Simulation summary

According to binary-encounter-Bethe (BEB) theory on G0W0 levels//ωB97X-D3(BJ), gaseous RhCl(NH2) (name: amidochlororhodium) (remark: not checked against measurements; a ground state's spin is unsure) has an electron-impact total ionization cross section (TICS) at 70 eV of 13.1 Å², an electron-impact total ionization cross section (TICS) at 100 eV of 12.7 Å², an electron-impact total ionization cross section (TICS) at 200 eV of 10.2 Å², an electron-impact total ionization cross section (TICS) at 500 eV of 6.08 Å² and an electron-impact total ionization cross section (TICS) at 1000 eV of 3.70 Å².
According to r2SCAN, S substituting for Si at the coincidence interface of Si-terminated NiSi2(111) with O-terminated α-quartz SiO2(0001) (substituting for Si 2.0 Å from the interface plane, one solute atom per 0.88 nm², matched at 7:4 surface cells, rotated by 19.1°, SiO2 strained by 2.4% and 2.4%) (remark: not checked against measurements; an idealized interface, with no sites tried inside the SiO2; the partner has distorted) has an E_seg relative to a substitutional site in bulk NiSi2 (negative if bound) of -1.58 eV.
According to r2SCAN+rVV10//rev-vdW-DF2, Rh(cyclo[CCHCHCHCH]) adsorbed on Si-terminated MnP-type RhSi(011) (axes b < a < c) precovered with 15.2 Si per nm² (surface cell area 1.58 nm²) (remark: the same calculation in rev-vdW-DF2 missed its lab check on clean surfaces; the surface itself rearranges; an adsorbed state may be short-lived) has a formation energy (reference species: Rh(s), CH4(g), H2(g)) of 4.51 eV and a shift in adsorption energy vs. the clean surface (positive if weaker) of -1.20 eV.
According to r2SCAN, an O atom (bonded to 1 In, 1 Ga and 1 Zn at 1.82 to 2.04 Å) in amorphous mixed oxide of indium, gallium and zinc in the atomic proportions 3:1:1 (melt-quench model no. 5, without defects) (remark: such values missed their lab check; a learned potential made the glass) has a ¹⁷O quadrupolar coupling constant C_Q of 5.11 MHz and an asymmetry parameter η of the electric field gradient tensor of 0.43.
According to PBEsol on HSE06 geometries, the complex formed by La at the Hf position and Ta at the Hf position (La(Hf)–Ta(Hf)) in o-hafnium(IV) oxide [Pca2_1] (charge +1, spin 1/2, about C1 symmetry, nucleus: O with 1 O at 2.07 Å and 4 Hf at 2.19 to 2.32 Å, 2.07 Å from the atom with the most spin) (remark: a lower, rearranged state exists; the electron may be partly the host's own) has an a_iso(¹⁷O) of -47.0 MHz, an anisotropic ¹⁷O hyperfine coupling constant b (A∥ = a + 2b) of -56.5 MHz, a quadrupolar coupling constant χ of oxygen-17 of -5.19 MHz and a Voronoi spin population of the atom of 0.355 electrons.
According to r2SCAN, an O atom (bonded to 3 In; 3.80 Å from the defect) at an O vacancy with one H 2.5 Å away (charge -1; as H on metal; the missing O was bonded to 3 In; the metals nearest to the vacant site are In at 1.7 Å, In at 2.0 Å, In at 2.5 Å, In at 3.3 Å and In at 4.0 Å) in amorphous In2O3 (remark: not checked against measurements; a learned potential made the glass; it may ionize in a larger cell; metals trap two of the electrons, and in HSE06 such forms are almost never as stable as charge +1; without the cell's charged background, about 0.2 eV higher per unit of positive charge; with the core hole its sign may differ) has an initial-state O 1s core-level binding energy shift relative to the O average in the defect-free film of -0.03 eV and a defect-induced initial-state shift in the O 1s binding energy of the same atom of 0.06 eV.
According to HSE06, Rh on Ga's site in beta-Ga2O3 [C2/m] (charge +2, spin 1, on the Ga site with 6 O at a mean 2.00 Å, about Cs symmetry, nucleus: O with 1 Rh at 1.91 Å and 2 Ga at 1.91 Å, 1.91 Å from the atom with the most spin) (remark: the sign means little, as η is near 1) has a quadrupolar coupling constant χ of oxygen-17 of 5.03 MHz and a η_Q of 0.91.
According to r2SCAN molecular dynamics, one impact of a neutral 50 eV Ar atom on rearranged amorphous Si3N4 with F and NH (incidence at 30° to the normal, projectile path 0.63 Å from N 1.0 Å under the surface top and 1.27 Å from H 0.8 Å under the surface top, 0 K slab) (remark: the slab is thin for this impact; one trajectory, not a mean; a learned potential made the glass) has a maximum depth d_max of Ar below the topmost host atom (negative above it) of 0.38 angstrom.
According to r2SCAN on r2SCAN+rVV10 geometries, a surface Ga atom (bonded to 3 N, and to F of the adsorbate; 0.2 Å above the adsorbate-free surface's top heavy atom; one of 3 alike) beside reacted NF3 (split into N2 (with N from the slab, on Ga) and 3 × F (on Ga)) on bare GaN(10-10) (coverage 1.01 per nm²) (remark: other products may be lower) has a ground-state partial charge on Ga from Bader analysis of 1.78 e, a Bader charge on Ga in the core-hole state, including the charge of the hole of 2.10 e and a spread of the Ga 2p3/2 initial-state shifts across like atoms (highest minus lowest) of 0.11 eV.
According to rev-vdW-DF2, the band of the antisymmetric C-H stretch of CH2 bonded to two C (2 modes per cell) at the reacting site after the step O-H* + SiMe3(NC4H8) → O-SiMe2(NC4H8)* + CH4 on Q³ α-cristobalite SiO2(101) surface (4.9 SiOH nm⁻²) (cell area 1.6 nm²) (remark: not checked against measurements; the product may have lower forms) has a surface-normal component of the infrared intensity per cell of 20 km/mol.
At the DD-PBE0 on HSE06 geometries level, Sr on Hf's site next to Ta on Hf's site in HfZrO4 [Pc] (polar orthorhombic phase, Hf and Zr in alternate (001) planes, charge -2, spin 1/2, about C1 symmetry, nucleus: Zr with 7 O at 2.07 to 2.23 Å, 3.44 Å from the atom with the most spin) (remark: not checked against measurements) shows a ⁹¹Zr quadrupole coupling constant C_Q of -23.9 MHz.
According to r2SCAN molecular dynamics, one impact of a neutral 25 eV Ar atom on (110)-oriented Si slab with each top Si atom singly terminated by H (0° incidence, line of flight 1.30 Å from H located 1.2 Å above the top and 1.31 Å from Si located at the top, surface temperature 0 K, depths relative to the host's highest atom, below positive) (remark: one trajectory, not a mean) has a shortest projectile–atom distance in the 42.4 fs snapshot of 2.23 angstrom, a shortest projectile–atom distance in the 50.9 fs snapshot of 2.18 angstrom, a shortest projectile–atom distance in the 61.2 fs snapshot of 1.78 angstrom, a shortest projectile–atom distance in the 102.8 fs snapshot of 2.71 angstrom, a shortest projectile–atom distance in the 207.5 fs snapshot of 2.52 angstrom and a shortest projectile–atom distance in the 304.3 fs snapshot of 2.64 angstrom.